Calculated properties

With r2SCAN+rVV10, we obtain for γ-ZnCl2 a zz component of the Zn electric-field-gradient tensor in its principal axis system of 0.52 ×10²¹ V/m², a η of the EFG at Zn of 0.00, a Zn NQCC (absolute value) of 1.53 MHz, a Zn NQR frequency ν_NQR (highest line) of 0.459 MHz, a zz component of the Cl electric-field-gradient tensor in its principal axis system of -12.4 ×10²¹ V/m² and a η of the EFG at Cl of 0.76.

With r2SCAN, we obtain for Ag3HfF8 [Pm-3m, no. 221] a magnetization M of 0.08 Bohr magnetons per atom.

Calculations on Pd2MnGa [I4/mmm, no. 139] with r2SCAN yield a volume per atom of 14.6 Å^3/atom.

With r2SCAN+U+rVV10, we obtain for Rb2Cu2NiCl6 [P-1, no. 2] an occupation n_3p per Cl atom of 5.6 and a chlorine 3p band centre (filled states only, valence band top at zero) of -3.76 eV.

Calculations on NaYCoCl6 [P-31c] with r2SCAN+U+rVV10 yield a magnetization M of 0.00 Bohr magnetons per atom.

Calculations on KBaFe2Cl8 [P-1, no. 2] with r2SCAN+U+rVV10 yield a magnetization M of 0.75 Bohr magnetons per atom.

Calculations on RaNbO3 [Pm-3m, no. 221] with r2SCAN yield a free-carrier plasma energy without interband screening of 4.55 eV, a lowest plasmon energy of 2.09 eV, a transparency window width above the plasmon energy of 2.51 eV, a plasmonic figure of merit −ε′/ε″ at 633 nm of 2.6, a solar absorptance αs (opaque) of 40 % and a visible light transmittance of a 10 nm film of 98 %.

With r2SCAN, we obtain for Mo2Mn4Al3C3 [C2/c, no. 15] a calculated bandgap of 0.00 eV.

With r2SCAN+rVV10, we obtain for Ag2TcI6 [R-3, no. 148] a zz component of the I electric-field-gradient tensor in its principal axis system of 38.2 ×10²¹ V/m², a η of the EFG at I of 0.17, an I NQCC (absolute value) of 635 MHz and an I NQR frequency ν_NQR (highest line) of 189 MHz.

With r2SCAN, we obtain for RbAsP2O8 [P-3, no. 147] a volume per atom of 13.7 Å^3/atom.

Calculations on Pd2PtAg [R3m, no. 160] with r2SCAN yield a formation energy from the elements of -0.03 eV per atom.

Calculations on SrMg2Ge2 [I4/mmm, no. 139] with r2SCAN yield a colour parameter L* of 76, a CIE 1976 a* coordinate of -2, a b* of 3 and a CIE 1976 a,b chroma of 3.

With r2SCAN, we obtain for CoNiRh4 [C2/m] a dNN(Rh–Rh) of 2.58 Å, a NN Co–Rh separation of 2.60 Å and a NN Ni–Rh separation of 2.61 Å.

Calculations on V5Zn [Cmmm, no. 65] with r2SCAN yield a D(EF) of 1.21 per eV per atom.

With r2SCAN+U, we obtain for Sr3Fe2MoO9 [C2/m] a crystal density of 5.56 g/cc.

With HSE06, we obtain for Ag6ZnF8 [R-3, no. 148] a calculated minimum direct band gap of 2.23 eV and a bandgap calculated with spin–orbit coupling (SOC) of 2.13 eV.

With r2SCAN, we obtain for MgAgIn [P-6m2] an imaginary part of the interband dielectric function at 0.5 eV of 74, an imaginary part of the interband dielectric function at 0.75 eV of 39, an imaginary part of the interband dielectric function at 1 eV of 19, an imaginary part of the interband dielectric function at 1.25 eV of 19, an imaginary part of the interband dielectric function at 1.5 eV of 25 and an imaginary part of the interband dielectric function at 2 eV of 31.

Calculations on Cu3(PO4)2 [P2_1/c, no. 14] with r2SCAN yield a μ_0M_s of 0.085 T.

Calculations on FrHgSbTe3 [P2_1/m, no. 11] with r2SCAN+rVV10 yield a formation energy from the elements of -0.48 eV per atom.

With r2SCAN, we obtain for NaAgZn2Br6 [C2/c, no. 15] a r²SCAN energy gap without spin-orbit interaction of 2.70 eV.

Calculations on CoRh4Pt [P4/mmm, no. 123] with r2SCAN yield a Co atomic magnetic moment μ(Co) of 2.22 μB.

Calculations on MnWO3 [R-3] with r2SCAN+U yield an average net Bader charge per Mn atom of 1.54 e, an average net Bader charge per W atom of 2.45 e and an average net Bader charge per O atom of -1.33 e.

With r2SCAN, we obtain for Sc4Ni2InSi4 [C2/m, no. 12] a ρλ figure of merit along the worst transport axis of 57.8 ×10⁻¹⁶ Ω m².

With r2SCAN+rVV10, we obtain for Cs3Tb2DyTe6 [C2/m] (remark: 4f levels left out) a calculated bandgap of 1.50 eV.